At the DD-PBE0 on HSE06 geometries level, a nitrogen atom occupying an oxygen lattice site paired with a chlorine atom occupying an oxygen lattice site in monoclinic zirconia (#14) (charge +1, spin 1/2, on the O site with 3 Zr at a mean 2.09 Å and the O site with 3 Zr at a mean 2.09 Å, about C1 symmetry, nucleus: Zr with 5 O at 2.04 to 2.24 Å, 1 N at 2.16 Å and 1 Cl at 2.63 Å, 2.16 Å from the atom with the most spin) (remark: this charge is never the stable one; the isotropic part is numerically unsure by about 3 MHz; the isotropic part lacks core polarization) shows an isotropic ⁹¹Zr hyperfine coupling a of 13.5 MHz.